Simulation summary

Ba₂Sr₈Mg (C2/m, #12), (001) surface, film thickness 8.7 Å
functional: DFT-HSE06
calculated band-gap energy: 0.00 eV

BaIrIn₂ (Cmcm, #63), (001) surface, film thickness 4.0 Å
functional: WC
calculated band-gap energy: 0.00 eV

Ta₂Co₃Au₂ (R3̄m, #166), (0001) surface, film thickness 19.9 Å
functional: HISS
calculated band-gap energy: 0.00 eV

ZnCdSn₂As₄ (P1, #1)
functional: vdW-DF-cx
calculated band-gap energy: 0.00 eV

Zr₃CoNi₂Al₃ (P6̄2m, #189), (101̄0) surface, film thickness 17.6 Å
functional: MS-B86bl
calculated band-gap energy: 0.00 eV

Hf₃Ti₃Ge₂Si (P6̄2m, #189), (101̄0) surface, film thickness 6.0 Å
functional: DFT-HSE06
calculated band-gap energy: 0.00 eV

Ti₂Co, (001) film, thickness ≈ 10 Å, indexed as {100} in the underlying cubic cell, Nb substituted for the outermost Ti
functional: HSE12s
calculated band-gap energy: 0.00 eV

Cu₃Al₂Te₆ (R3, #146)
functional: DFT-r2SCAN
calculated band-gap energy: 0.00 eV